Relaxed structures from a DFT study of atomic F adsorbed on Si-terminated NbSi2(10-12) precovered with 13.7 Si per nm²

They can include metastable forms and reference structures, such as a clean host or a free molecule. Learned potentials proposed many of the starting structures, and made any amorphous part.

A slab (FNb27Si81), relaxed in rev-vdW-DF2 with the first 45 atoms held:
109
Lattice="14.3393 0 0 -4.658 10.7008 0 0 0 25" pbc="T T F"
Si 10.837 1.617 6
Si 6.56 2.243 6.037
Si -0.275 5.184 6
Si 9.787 5.81 6.037
Si 2.952 8.751 6
Si -1.325 9.377 6.037
Si 13.782 0.504 6.487
Si 2.67 4.071 6.487
Si 5.897 7.638 6.487
Nb 8.364 0.541 6.881
Si 4.105 1.081 6.863
Nb 11.592 4.108 6.881
Si 7.332 4.648 6.863
Nb 0.479 7.674 6.881
Si 10.559 8.215 6.863
Nb 0.284 2.986 7.313
Nb 3.511 6.553 7.313
Nb 6.738 10.12 7.313
Nb 1.702 0.082 7.744
Nb 4.929 3.648 7.744
Nb 8.156 7.215 7.744
Si 9.119 3.031 7.763
Si -1.993 6.598 7.763
Si 1.234 10.165 7.763
Si 12.238 1.901 8.138
Si 1.126 5.468 8.138
Si 4.353 9.035 8.138
Si 6.803 2.023 8.588
Si 2.526 2.649 8.626
Si 10.03 5.59 8.588
Si 5.753 6.216 8.626
Si -1.082 9.157 8.588
Si 8.981 9.783 8.626
Si 9.748 0.911 9.076
Si -1.364 4.478 9.076
Si 1.863 8.045 9.076
Nb 4.331 0.947 9.47
Si 0.071 1.487 9.451
Nb 7.558 4.514 9.47
Si 3.298 5.054 9.451
Nb 10.785 8.081 9.47
Si 6.525 8.621 9.451
Nb 10.589 3.393 9.901
Nb -0.523 6.96 9.901
Nb 2.704 10.526 9.901
Si 5.081 3.428 10.309
Nb 0.886 4.066 10.345
Si 8.326 7.016 10.326
Nb 4.112 7.628 10.303
Si -2.804 10.548 10.324
Nb 11.994 0.481 10.363
Si 8.211 2.296 10.674
Si 11.466 5.838 10.713
Si 0.317 9.422 10.711
Si 5.935 5.97 11.13
Si 2.779 2.434 11.173
Si 12.852 3.04 11.152
Si 1.727 6.644 11.171
Si 9.232 9.558 11.18
Si 4.944 10.19 11.161
Si 9.019 4.885 11.589
Si 5.72 1.345 11.671
Si -2.124 8.411 11.667
Nb 0.32 1.323 12.112
Si 10.373 1.93 12.085
Nb 3.525 4.947 12.052
Si -0.74 5.49 12.122
Nb 6.741 8.479 12.132
Si 2.539 9.037 12.151
Nb 3.341 0.238 12.434
Nb 6.577 3.802 12.406
Nb 9.772 7.346 12.518
Nb 7.967 0.93 12.877
Si 1.209 3.769 12.879
Nb 11.203 4.428 12.944
Si 4.266 7.471 12.887
Nb 0.099 8.028 12.959
Si 11.983 0.164 13.088
Si 7.476 6.144 13.051
Si 4.274 2.692 13.256
Si -3.576 9.695 13.35
Si 12.803 2.479 13.534
Si 8.842 3.349 13.557
Si 1.058 10.4 13.556
Si 1.708 6.018 13.703
Si -2.218 6.775 13.745
Si 4.967 9.87 13.764
Si 1.655 1.898 14.425
Si 8.431 8.726 14.369
Si 4.254 5.636 14.5
Si 6.052 7.541 14.65
Si -1.512 9.777 14.747
Si 14.004 0.383 14.756
Si 6.811 4.901 14.986
Si 9.082 6.216 14.97
Si 3.913 1.338 15.227
Si 8.889 1.77 15.343
Si 0.795 4.118 15.266
Si -1.704 3.935 15.4
Si 1.314 7.791 15.355
Si 6.697 0.853 15.467
Si 10.095 4.098 15.545
Si 10.916 0.554 15.591
Si -1.089 7.663 15.661
Si 5.174 9.187 16.143
Si 2.393 5.742 16.156
Si 2.762 9.462 16.316
Si 12.863 1.685 16.447
F 2.448 9.347 17.915

A slab (FNb27Si81), relaxed in rev-vdW-DF2 with the first 45 atoms held:
109
Lattice="14.3393 0 0 -4.658 10.7008 0 0 0 25" pbc="T T F"
Si 10.837 1.617 6
Si 6.56 2.243 6.037
Si -0.275 5.184 6
Si 9.787 5.81 6.037
Si 2.952 8.751 6
Si -1.325 9.377 6.037
Si 13.782 0.504 6.487
Si 2.67 4.071 6.487
Si 5.897 7.638 6.487
Nb 8.364 0.541 6.881
Si 4.105 1.081 6.863
Nb 11.592 4.108 6.881
Si 7.332 4.648 6.863
Nb 0.479 7.674 6.881
Si 10.559 8.215 6.863
Nb 0.284 2.986 7.313
Nb 3.511 6.553 7.313
Nb 6.738 10.12 7.313
Nb 1.702 0.082 7.744
Nb 4.929 3.648 7.744
Nb 8.156 7.215 7.744
Si 9.119 3.031 7.763
Si -1.993 6.598 7.763
Si 1.234 10.165 7.763
Si 12.238 1.901 8.138
Si 1.126 5.468 8.138
Si 4.353 9.035 8.138
Si 6.803 2.023 8.588
Si 2.526 2.649 8.626
Si 10.03 5.59 8.588
Si 5.753 6.216 8.626
Si -1.082 9.157 8.588
Si 8.981 9.783 8.626
Si 9.748 0.911 9.076
Si -1.364 4.478 9.076
Si 1.863 8.045 9.076
Nb 4.331 0.947 9.47
Si 0.071 1.487 9.451
Nb 7.558 4.514 9.47
Si 3.298 5.054 9.451
Nb 10.785 8.081 9.47
Si 6.525 8.621 9.451
Nb 10.589 3.393 9.901
Nb -0.523 6.96 9.901
Nb 2.704 10.526 9.901
Nb 12.003 0.478 10.316
Si 5.08 3.428 10.307
Nb 0.888 4.068 10.343
Si 8.324 7.015 10.331
Nb 4.115 7.635 10.323
Si -2.806 10.55 10.316
Si 8.213 2.271 10.703
Si 11.464 5.839 10.706
Si 0.314 9.426 10.699
Si 12.857 3.044 11.097
Si 5.942 5.979 11.145
Si 2.791 2.44 11.176
Si 1.728 6.642 11.162
Si 9.242 9.544 11.174
Si 4.934 10.171 11.197
Si 9.002 4.888 11.606
Si -2.136 8.406 11.648
Si 5.752 1.338 11.673
Nb 0.324 1.324 12.129
Si 10.428 1.88 12.137
Nb 3.536 4.96 12.067
Si -0.746 5.504 12.119
Si 2.491 9.043 12.109
Nb 6.746 8.505 12.183
Nb 3.335 0.231 12.416
Nb 6.58 3.79 12.399
Nb 9.77 7.338 12.51
Si 12.248 0.229 12.899
Si 1.243 3.772 12.875
Si 4.218 7.492 12.922
Nb 0.079 8.032 12.914
Nb 8.003 0.847 12.966
Nb 11.196 4.444 12.953
Si 7.461 6.154 13.093
Si 4.279 2.69 13.255
Si -3.539 9.66 13.348
Si 12.835 2.594 13.453
Si 8.843 3.297 13.533
Si 0.999 10.433 13.561
Si 1.695 6.026 13.668
Si -2.221 6.806 13.751
Si 5.433 10.28 13.893
Si 8.483 8.658 14.39
Si 1.522 1.958 14.495
Si 4.341 5.625 14.533
Si 5.972 7.714 14.626
Si -1.527 9.766 14.742
Si 13.986 0.289 14.762
Si 6.74 4.752 14.928
Si 3.757 1.354 15.206
Si 8.749 6.26 15.187
Si 1.439 7.868 15.2
Si 3.267 9.487 15.207
Si 0.759 4.2 15.264
Si 12.577 3.995 15.37
Si 6.652 0.738 15.544
Si 8.725 1.92 15.506
Si 9.987 4.189 15.511
Si -0.992 7.675 15.637
Si 10.555 0.519 16.054
Si 2.437 5.822 16.136
Si 12.614 1.69 16.174
Si 5.161 8.986 16.547
F 13.296 1.688 17.651

A slab (FNb27Si81), relaxed in rev-vdW-DF2 with the first 45 atoms held:
109
Lattice="14.3393 0 0 -4.658 10.7008 0 0 0 25" pbc="T T F"
Si 10.837 1.617 6
Si 6.56 2.243 6.037
Si -0.275 5.184 6
Si 9.787 5.81 6.037
Si 2.952 8.751 6
Si -1.325 9.377 6.037
Si 13.782 0.504 6.487
Si 2.67 4.071 6.487
Si 5.897 7.638 6.487
Nb 8.364 0.541 6.881
Si 4.105 1.081 6.863
Nb 11.592 4.108 6.881
Si 7.332 4.648 6.863
Nb 0.479 7.674 6.881
Si 10.559 8.215 6.863
Nb 0.284 2.986 7.313
Nb 3.511 6.553 7.313
Nb 6.738 10.12 7.313
Nb 1.702 0.082 7.744
Nb 4.929 3.648 7.744
Nb 8.156 7.215 7.744
Si 9.119 3.031 7.763
Si -1.993 6.598 7.763
Si 1.234 10.165 7.763
Si 12.238 1.901 8.138
Si 1.126 5.468 8.138
Si 4.353 9.035 8.138
Si 6.803 2.023 8.588
Si 2.526 2.649 8.626
Si 10.03 5.59 8.588
Si 5.753 6.216 8.626
Si -1.082 9.157 8.588
Si 8.981 9.783 8.626
Si 9.748 0.911 9.076
Si -1.364 4.478 9.076
Si 1.863 8.045 9.076
Nb 4.331 0.947 9.47
Si 0.071 1.487 9.451
Nb 7.558 4.514 9.47
Si 3.298 5.054 9.451
Nb 10.785 8.081 9.47
Si 6.525 8.621 9.451
Nb 10.589 3.393 9.901
Nb -0.523 6.96 9.901
Nb 2.704 10.526 9.901
Nb 11.999 0.48 10.323
Si 5.082 3.432 10.312
Si 8.326 7.009 10.327
Nb 4.114 7.639 10.336
Si -2.807 10.55 10.318
Nb 0.889 4.062 10.357
Si 8.215 2.276 10.7
Si 11.455 5.84 10.7
Si 0.313 9.43 10.697
Si 5.94 5.972 11.144
Si 1.733 6.649 11.126
Si 2.803 2.436 11.157
Si 12.86 3.054 11.156
Si 9.242 9.544 11.172
Si 4.931 10.166 11.187
Si 9.011 4.881 11.609
Si 5.753 1.338 11.665
Si -2.15 8.415 11.653
Nb 0.309 1.318 12.129
Si 10.417 1.9 12.109
Nb 3.539 4.955 12.076
Si -0.753 5.509 12.114
Si 2.475 9.047 12.097
Nb 6.742 8.484 12.159
Nb 3.328 0.238 12.422
Nb 6.59 3.785 12.405
Nb 9.767 7.338 12.509
Si 12.226 0.188 12.894
Si 1.295 3.688 12.909
Nb 11.212 4.43 12.929
Si 4.207 7.478 12.95
Nb 0.064 8.05 12.913
Nb 7.995 0.858 12.961
Si 7.479 6.147 13.083
Si 4.287 2.683 13.258
Si -3.552 9.673 13.377
Si 8.864 3.298 13.54
Si 1.569 6.015 13.482
Si 12.778 2.496 13.567
Si 0.992 10.448 13.56
Si -2.245 6.797 13.749
Si 5.355 10.146 13.819
Si 8.482 8.676 14.376
Si 1.559 1.9 14.504
Si 4.444 5.575 14.518
Si 6.023 7.662 14.617
Si 13.955 0.332 14.785
Si -1.529 9.748 14.751
Si 6.788 4.756 14.949
Si 3.803 1.326 15.209
Si 8.816 6.269 15.16
Si 1.497 7.801 15.161
Si 3.275 9.487 15.164
Si 0.781 4.148 15.283
Si -1.73 4.01 15.395
Si 6.696 0.75 15.54
Si 8.791 1.919 15.502
Si 10.059 4.19 15.507
Si -0.981 7.643 15.617
Si 10.762 0.628 15.817
Si 2.491 5.763 15.964
Si 12.806 1.73 16.385
Si 5.286 9.14 16.387
F 2.808 5.751 17.558
